Computed values

Task: estimate the DFT (PBE) result for the Ti_V defect in Li2CuVS4 [P-42m, #111] (on 1 of 4 sublattice sites) (remark: doubtful: the moment doesn't fit the electron count, so bands are partly filled on this k-mesh).
Answer: total spin moment per cell 0.518 Bohr magnetons and maximum local spin moment 0.072 Bohr magnetons

Q: What does PBE+D3(BJ) give for the I_Te defect (next to 3 Mo) in ordered W0.5Mo0.5Se1.5Te0.5 [P3m1, #156] (on 1 of 6 sublattice sites)?
A: The substitution energy E_sub is 0.81 eV.

Q: What does DFT (PBEsol) give for a (11-20)-oriented ordered PbTe0.5S0.5 surface [R-3m, #166] (8.7 Å thick film)?
A: The electron affinity is 3.69 eV.

Q: What does DFT (r2SCAN) give for a (111)-oriented L12 Pd3Fe surface [Pm-3m, #221] (4.4 Å thick film)?
A: The magnetic moment per atom is 1.07 μB per atom.

Task: estimate the PET-OMat-S (machine-learned potential) result for NaTh3 [Pm-3m, #221].
Answer: compression modulus 44 GPa

Experimentally, bulk InP (cubic (-43m), F-43m) has a band gap of 1.35 eV.
Task: estimate the HSE06@PBE result for a (110)-oriented ZB indium phosphide surface (8.3 Å thick film).
Answer: calculated E_g 1.97 eV

Task: estimate the DFT (PBE) result for a (110) film of Mg2Pb (about 10 Å thick, with Si for the outermost Pb).
Answer: average nearest-neighbour interatomic distance 2.793 Å, vertical distance between the top and bottom atoms 6.831 Å and distance from a substituted site to the nearest host atom in the film 2.719 Å

Q: What does DFT (r2SCAN) give for the P_O defect in a sheet of NaOH (sodium hydroxide) (doped with 25% phosphorus) (remark: doubtful)?
A: The maximum local spin moment is 0.086 Bohr magnetons.

Task: estimate the DFT (PBE) result for Ga5AlP4As2 [P3m1, #156] (remark: doubtful: it includes the strain energy of another functional's geometry).
Answer: formation enthalpy -0.40 eV per atom

Task: estimate the DFT (PBEsol) result for a (100)-oriented ordered Ta0.5Nb0.5Te4 surface [P422, #89] (19.9 Å thick film).
Answer: work function φ 4.77 eV

Q: What does vdW-DF-cx give for the (11-20) surface of Mg3P2 (magnesium phosphide) [P-3m1, #164] (8.3 Å thick film) (remark: doubtful: it includes the strain energy of another functional's geometry)?
A: The surface energy γ is 1.09 J m⁻².

Q: What does DFT (PBE) give for the (10-10) surface of Ta2V3Si [P63/mmc] (12.8 Å film)?
A: The average nearest-neighbour interatomic distance is 2.555 Å, the vertical distance between the film's topmost and bottommost nuclei is 11.64 Å and the smallest interatomic separation is 2.151 Å.